DFT-r2SCAN run on Hf2TiZn6 [P6/mmm, no. 191] finished: mean Bader effective charge Q_B of Hf = 1.32 e, mean Bader effective charge Q_B of Ti = 1.24 e, mean Bader effective charge Q_B of Zn = -0.65 e
DFT-r2SCAN run on As2CoZr6 [P-62m, no. 189] finished: mean Bader effective charge Q_B of Zr = 0.98 e, mean Bader effective charge Q_B of Co = -2.11 e, mean Bader effective charge Q_B of As = -1.87 e
DFT-r2SCAN run on Au4SrZn2 [I4/mmm, no. 139] finished: mean Bader effective charge Q_B of Sr = 1.44 e, mean Bader effective charge Q_B of Au = -0.60 e, mean Bader effective charge Q_B of Zn = 0.48 e
DFT-r2SCAN run on GaSr2 [C2/m, no. 12] finished: mean Bader effective charge Q_B of Sr = 0.98 e, mean Bader effective charge Q_B of Ga = -1.97 e